{"compound": "WSi2", "space_group": "I4/mmm", "system": "isolated [100] wire in vacuum, 2.04 nm in diameter,, 78 atoms per unit cell, composition W26Si52", "method": "DFT (r2SCAN)", "remark": "this method missed its lab check on elements' work functions; magnetic here, unlike the bulk, perhaps spuriously", "electron work function [eV]": 4.63}
{"compound": "an adlayer of atomic Al on Rh(100)", "system": "1.16 nm² cell", "method": "rev-vdW-DF2", "Φ(θ = 12.0 nm⁻²) [eV]": 4.43, "mean Bader charge per adsorbate at 12.0 per nm² [e]": 1.22, "Φ(θ = 13.8 nm⁻²) [eV]": 4.66, "mean Bader charge per adsorbate at 13.8 per nm² [e]": 1.19}
{"compound": "initially bare W(110), after adsorbing 4.7 S per nm²", "system": "0.85 nm² cell", "method": "r2SCAN+rVV10", "remark": "this method missed its lab check on level shifts", "φ [eV]": 4.98, "work function shift with respect to the unmodified surface [eV]": 0.04}
{"compound": "initially bare ZrN(100) after substitution of 9.5 N per nm², each by 2 O", "system": "0.84 nm² supercell", "method": "rev-vdW-DF2//r2SCAN+rVV10", "remark": "a rebuilt layer, which a real surface needn't reach; the slab may be too thin", "φ [eV]": 3.31, "work function shift with respect to the unmodified surface [eV]": 0.59}